GaN(0001), with three F for every four top Ga atoms, reaction Ga* + F* + C2H6(g) → Ga(C2H5)* + HF(g) at a top Ga atom (originally bonded to 3 N and 3 F), 1.40 nm² cell | ωB97M-V//r2SCAN+rVV10 (remark: not checked against measurements; the polar slab has an unscreened field) | reaction energy of the ligand's uptake: 0.73 eV
the reaction Rh(CH2CHCH2)(CO)* → Rh(CO)* + CH2CHCH2* on Rh(100) | optB88-vdW//rev-vdW-DF2 (remark: this method puts whole depositions too far uphill) | reaction energy (each species adsorbed separately): 0.01 eV
monoclinic hafnium oxide, Si(Hf)-Cu(i), charge 0, spin 1/2, about C1 symmetry, nucleus: Si with 3 O at 1.64 to 1.67 Å, 1 Cu at 2.16 Å and 1 Hf at 2.85 Å, part of the defect, 2.16 Å from the atom with the most spin | DD-PBE0 on HSE06 geometries (remark: the isotropic part lacks core polarization) | isotropic ²⁹Si hyperfine coupling a: -798 MHz | axial ²⁹Si hyperfine coupling b (A∥ = a + 2b): -33.9 MHz
β-Si3N4(0001) functionalized with 6.0 NH2 and 6.0 NH per square nanometer, reaction N-H* + N-Ga(NH2)2* → (N)2Ga(NH2)* + NH3 (condensation; following N-H* + GaMe3 → N-GaMe2* + CH4 and then N-GaMe2* + NH3 → N-GaMe(NH2)* + CH4 and then N-GaMe(NH2)* + NH3 → N-Ga(NH2)2* + CH4; the grafted Ga is bonded to one N and one NH2 of the surface), computational cell spanning 1.50 nm^2 | r2SCAN+rVV10 | change in the cell's outward dipole (after the step, with any gaseous product gone, from the surface before the step): -0.05 e Å
amorphous InGaZnO_x (In/Ga/Zn molar ratio 1/1/4), Zn atom (bonded to 4 O; 2.64 Å from the defect) at interstitial H (charge -1; as a hydroxyl; nearest metals Zn at 2.4 Å, Ga at 2.6 Å, Zn at 2.6 Å, Ga at 2.7 Å and Zn at 2.8 Å) | HSE06 on r2SCAN geometries (remark: such values missed their lab check; a learned potential made the glass; the structure isn't a minimum in HSE06; it may ionize in a larger cell; metals trap two of the electrons, and in HSE06 such forms are almost never as stable as charge +1; includes a lasting rearrangement of the glass) | quadrupole coupling C_Q of ⁶⁷Zn: -17.4 MHz
breakdown of Ru(CH2CHCHCH2)(CO)3* into Ru(CO)3* and CH2CHCHCH2* on an Ru(0001) surface carrying a preadsorbed O layer of 10.1 atoms per nm², periodic surface cell of 1.59 square nanometres | RPBE//rev-vdW-DF2 (remark: a ligand is bound by another atom than usual; the barrier may be too high, as the path starts above the reactants' lowest state; only an estimate, as no saddle converged; the reactant is unbound in this method, so this means little; the top lies below the separated reactants or products) | activation barrier from the adsorbed reactant: -0.44 eV
diamond (carbon), V(C)-V(C), spin-polarized, total moment 1 μB at charge state +1 and 2 μB at charge state 0 | DD-r2SCAN (remark: the spin is unsure; such values missed their lab check) | vertical emission energy if radiative (electron capture at charge +1): 4.60 eV | vertical photoionization energy (electron release from charge 0): 4.81 eV | vertical emission energy if radiative (hole capture at charge 0): 0.78 eV | vertical photoionization energy (hole release from charge +1): 0.99 eV
clean InP(110) surface, reaction Bi (adatom) + P (top layer) → Bi (top layer) + P (adatom) (an adatom's exchange into the top layer), 1.47 nm² simulation cell | r2SCAN+rVV10 (remark: not checked against measurements) | activation barrier: 1.19 eV | reverse barrier (from an intermediate): 0.46 eV
Si-substituted cubic BN (F-43m) ([Si] = 2.7×10²¹ cm⁻³, 3.12% of B sites), regularly spaced neutral dopants, constrained to the pristine r2SCAN cell, no SO coupling | LAK on r2SCAN geometries (remark: not checked against measurements) | Fermi level above the conduction band edge (undoped host with as many electrons in rigid bands): 0.721 eV | density of states at the Fermi level (undoped host with as many electrons in rigid bands): 6e+21 per eV per cm³
Q³ α-cristobalite SiO2(101) surface (4.9 SiOH nm⁻²), band of the Mo-O stretch of O bonded to Mo and Si (mixed with the Si-O stretch of O bonded to Mo and Si; bend of OH bonded to Si; one mode per cell) at the reacting site before the step O-MoCl4* + BEt3 → O-MoEtCl3* + BEt2Cl (earlier: MoCl5 binds at O-H and loses Cl as HCl), slab model with a cell area of 1.6 nm² | r2SCAN+rVV10 (remark: not checked against measurements) | infrared intensity (per cell, field normal to the surface): 310 km/mol
O dangling bond (backed by one Si) with added F near the interface of SiO2 on Si(001), 4.0 angstroms inside the SiO2 (amorphous) from interface 1 | HISS (remark: one site in one model; the site was built around H, so may be tight; a lower structure may be missing; the passivant doesn't stay bonded at the defect; the defect moves or rebonds away from this site; not checked against measurements) | binding energy (positive if bound) relative to a free F atom (charge -1 before and after): 1.87 eV | binding energy (positive if bound) relative to a free F atom (Fermi level at the VBM of Si): 1.87 eV | binding energy (positive if bound) relative to a free F atom (Fermi level at mid-gap of Si): 1.87 eV | binding energy (positive if bound) relative to a free F atom (Fermi level at the CBM of Si): 2.47 eV
amorphous Ga-Zn mixed oxide with a molar Ga-to-Zn ratio of 1:5, O atom (bonded to 2 Ga and 1 Zn at 1.79 to 2.12 Å), quenched structure 5, no defects | LAK on r2SCAN geometries (remark: such values missed their lab check; a learned potential made the glass) | quadrupole coupling C_Q of ¹⁷O: 4.83 MHz
ordered In0.25Al0.75As (P-43m), O(As), ordered alloy | DD-RSH-CAM | distance from the O atom to its nearest neighbour, Al (charge +1): 1.83 Å | displacement of the O atom from the lattice site (charge +1): 0.64 Å | distance from the O atom to its nearest neighbour, Al (charge -1): 1.75 Å | displacement of the O atom from the lattice site (charge -1): 1.06 Å
Cl-substituted cubic SrTiO3 (Pm-3m) ([Cl] = 2.1×10²¹ cm⁻³, 4.17% of O sites), regularly spaced neutral dopants, constrained to the pristine r2SCAN cell, no SO coupling | HSE06 on r2SCAN geometries (remark: this method missed its lab check; forms that distort the whole host were lower; the Fermi level is uncertain) | Fermi level above the valence band edge: 3.589 eV
amorphous InGaZnO4 with 6.9 OH groups/nm², surface O atom (bonded to H and In, and to Ga of the adsorbate; donating an H bond to O; 2.0 Å below the adsorbate-free surface's top heavy atom) beside the adsorbed product of the step O-H* + O-GaEt2* → (O)2GaEt* + C2H6 (earlier: GaEt3 binds at O-H and loses Et as C2H6), coverage 0.86 × 10¹⁴ cm⁻² | HSE06 ΔSCF on r2SCAN+rVV10 geometries (remark: its lab check passed, but had no case like this; one small patch, and a learned potential made the glass; the surface is metastable, as it has a lower form; the product may have lower forms) | core-level O 1s binding energy (from the vacuum level of the adsorbate-free surface, calibrated to one measured line): 536.09 eV | core-level O 1s binding-energy shift (relative to the substrate's own line): 1.56 eV
amorphous H12Si108 (a-Si:H, 10 at.% H), reaction Si-Si + CH3OH → Si-OCH3 + H-Si of one molecule with one Si-Si bond, at one 2.38 Å bond picked as typical, with the attacked Si bonded to 4 Si, and the leaving Si to 4 Si at angles of 96°, 110° and 131° to the bond, in the product | r2SCAN+rVV10 (remark: a learned potential made the glass; the search may have missed a lower form) | distance from the attacked Si to the leaving Si: 3.25 Å | distance from the attacked Si to the molecule's O: 1.72 Å | distance from the molecule's O to the transferred H: 2.26 Å | distance from the leaving Si to the transferred H: 1.55 Å